- suspended 6-cation-layer-thick TiO₂ membrane cut parallel to the (101) plane of anatase (I41/amd), 1 La_Ti and 1 H_i in a bare 2×1 cell of 39 Å², dopants in the first subsurface cation layer: LDA on r²SCAN+rVV10 geometries (remark: the same calculation in r2SCAN+rVV10 missed its lab check) segregation energy, E(La at site) − E(La at slab centre) -0.123 eV per La